{"compound": "ZnCoO(PO4)", "space_group": "P-1", "method": "r2SCAN+U", "formation energy [eV/atom]": -1.89}
{"compound": "C6H16N2S4W", "space_group": "P-1", "method": "r2SCAN+rVV10", "formation energy [eV/atom]": -0.29}
{"compound": "RbPuWO6", "space_group": "Imma", "method": "r²SCAN", "formation energy [eV/atom]": -2.58}
{"compound": "Sc3MnSi3", "space_group": "C2/m", "method": "r²SCAN", "formation energy [eV/atom]": -0.78}
{"compound": "CrSnS2", "space_group": "C2/m", "method": "r²SCAN", "formation energy [eV/atom]": -0.74}
{"compound": "VMo2", "space_group": "Cmcm", "method": "r²SCAN", "formation energy [eV/atom]": -0.12}
{"compound": "Y4Co2Pd", "space_group": "Cm", "method": "r²SCAN", "formation energy [eV/atom]": -0.23}
{"compound": "FePt3Cu2", "space_group": "Cmmm", "method": "r²SCAN", "formation energy [eV/atom]": -0.27}
{"compound": "LaAgAs2", "space_group": "Pbcm", "method": "r²SCAN", "formation energy [eV/atom]": -0.96}
{"compound": "NaNd(SO4)2·H2O", "space_group": "P3121", "method": "r²SCAN", "formation energy [eV/atom]": -2.01}
{"compound": "YBiHgO4", "space_group": "C2/m", "method": "r²SCAN", "formation energy [eV/atom]": -1.94}
{"compound": "CaMnP2", "space_group": "Pnma", "method": "r²SCAN", "formation energy [eV/atom]": -0.93}
{"compound": "Rb2KZn2F7", "space_group": "I4/mmm", "method": "r²SCAN", "formation energy [eV/atom]": -2.85}
{"compound": "Ca2Mg3Zn4", "space_group": "Cmce", "method": "r²SCAN", "formation energy [eV/atom]": -0.16}
{"compound": "YScPt2", "space_group": "P2_1/m", "method": "r²SCAN", "formation energy [eV/atom]": -1.29}
{"compound": "BiCuNiS3", "space_group": "P212121", "method": "r²SCAN", "formation energy [eV/atom]": -0.41}
{"compound": "BaMnNpO5", "space_group": "C2/c", "method": "r2SCAN+U", "formation energy [eV/atom]": -2.88}
{"compound": "Fe4CoPtSi2", "space_group": "P-4m2", "method": "r²SCAN", "formation energy [eV/atom]": -0.33}
{"compound": "Sc3Au4Ge2", "space_group": "P-62m", "method": "r²SCAN", "formation energy [eV/atom]": -0.75}
{"compound": "Ni12Sn3Bi", "space_group": "P4/mmm", "method": "r²SCAN", "formation energy [eV/atom]": -0.04}
{"compound": "Sc4GeN2S", "space_group": "P-6m2", "method": "r²SCAN", "formation energy [eV/atom]": -1.77}
{"compound": "BaLaZn2Si2", "space_group": "P-3m1", "method": "r²SCAN", "formation energy [eV/atom]": -0.60}
{"compound": "Sc4NBr3Cl2", "space_group": "C2/m", "method": "r²SCAN", "formation energy [eV/atom]": -1.91}
{"compound": "Ba2BeP2", "space_group": "Ibam", "method": "r2SCAN+rVV10", "formation energy [eV/atom]": -1.08}